monoclinic TlSb2I3 [C2/m] | r2SCAN+rVV10 | magnetic moment 0.00 Bohr magnetons per atom
trigonal Rh7Os8Li6 [P-3m1] | r2SCAN meta-GGA | average volume per atom 13.7 A^3/atom
monoclinic NbCo2Ac3O9 [P2_1/c] | r2SCAN+U | incompressibility 141 GPa
rhombohedral NbAl3Li4O8 [R3m], element: O | r2SCAN meta-GGA | mean O 1s core-level shift due to screening 2.21 eV
orthorhombic SnTi3N [Cmcm] | r2SCAN meta-GGA | √⟨v_F²⟩ 2.74 10⁵ m/s | plasma frequency ωp along a 4.13 eV | Drude plasma frequency for E ∥ b 1.66 eV | unscreened plasma frequency along c 2.29 eV
half-Heusler MgAuSn [F-43m] | r2SCAN meta-GGA | mass density 8.47 g/cm³ | energy relative to competing phases -61 meV/atom | cohesive energy (E_coh) 3.25 eV atom⁻¹ | density of states at the Fermi level 0.33 per eV per atom
OsTe2 [Pnnm] | r2SCAN meta-GGA | mass density 10.61 g/cm³ | energy relative to competing phases -146 meV/atom | cohesive energy (E_coh) 4.37 eV atom⁻¹
rhombohedral AlBe3AgO5 [R3m] | HSE06 hybrid DFT | calculated band gap 3.54 eV
Ac4InTe3 [Pm-3m], (100) surface | r2SCAN+rVV10 | γ_surf 0.62 J m⁻²
Ti7Pd9Sb9 [P-4n2] | r2SCAN meta-GGA | transport spin polarisation Pt (negative for minority spin) 0.00 % | ωp,min over all directions 0.78 eV | maximum directional plasma frequency ωp,max 1.20 eV | ρλ 76.5 10⁻¹⁶ Ω m² | resistivity–mean free path product along the most favorable axis 48.9 10⁻¹⁶ Ω m² | ρ0λ along the worst transport axis 106.6 10⁻¹⁶ Ω m²
rhombohedral Ag9Ti4C3 [R-3m] | r2SCAN meta-GGA | ρ(300 K) 9.0 μΩ-cm
orthorhombic HfC2N4 [Pbcn] | DD-r2SCANH with spin-orbit coupling | calculated band gap 4.99 eV
tetragonal Be2SiC2 [P-4m2] | r2SCAN+rVV10 | average volume per atom 8.1 A^3/atom
rhombohedral W4Ti3C7 [R-3m] | r2SCAN meta-GGA | formation enthalpy -0.55 eV atom⁻¹
tetragonal AlZnCdAgTe4 [I-4] | an optimally tuned hybrid (PBE-based) | tuned SR EXX fraction 35.0 % | Wannier spread Ω of the orbital used for tuning 3.49 Å²
triclinic GaNiO3 [P-1] | r2SCAN+U with the gap of HSE06, with independent particles | k_film(193 nm) 0.95 | n (film, λ = 193 nm) 1.56